{"formula": "a Ge dangling bond (backed by two Ge and one Si) with added OH near the interface of SiO2 on relaxed Si0.25Ge0.75(001)", "case": "0.5 Å into the Si0.25Ge0.75 from interface 2", "xc": "HISS", "remark": "one site in one model; the site was built around H, so may be tight; a lower structure may be missing; the passivant doesn't stay bonded at the defect; the defect moves or rebonds away from this site; its rebonding leaves an atom further out short of a bond; its depth differs with its charge; not checked against measurements", "OH binding energy (positive = bound) vs. the free radical, charge state -1 before and after [eV]": 2.46}
{"formula": "a Ga dangling bond (backed by three As) with added OH near the interface of Al2O3 on In0.5Ga0.5As(110)", "case": "1.1 Å into the In0.5Ga0.5As from interface 1, the upper (110) face of In0.5Ga0.5As against Al2O3", "xc": "r²SCAN", "remark": "one site in one model; the site was built around H, so may be tight; a lower structure may be missing; the passivant also bonds to other atoms; not checked against measurements", "OH binding energy (positive = bound) vs. the free radical, charge state 0 before and after [eV]": 4.74, "binding energy (positive if bound) relative to a free OH radical, Fermi level at the VBM of In₀.₅Ga₀.₅As [eV]": 4.02, "Eb relative to an isolated OH radical (positive if bound), EF at midgap of In₀.₅Ga₀.₅As [eV]": 4.11, "Eb (positive = bound) vs. free OH radical, EF = E_CBM of In₀.₅Ga₀.₅As [eV]": 4.21}
{"formula": "N vacancy with added OH near the interface of Si3N4 on the polar faces of GaN", "case": "depth 1.4 Å in the GaN, Ga-polar (0001) face against Si₃N₄, interface 1", "xc": "HSE06", "remark": "one site in one model; the passivant doesn't stay bonded at the defect; includes a wider rearrangement of the stack; not checked against measurements", "OH binding energy (positive = bound) vs. the free radical, charge state +2 before and after [eV]": 5.67, "OH binding energy (positive = bound) vs. the free radical, charge state +1 before and after [eV]": 3.07, "binding energy (positive if bound) relative to a free OH radical, Fermi level at the VBM of GaN [eV]": 5.14, "Eb relative to an isolated OH radical (positive if bound), EF at midgap of GaN [eV]": 4.43}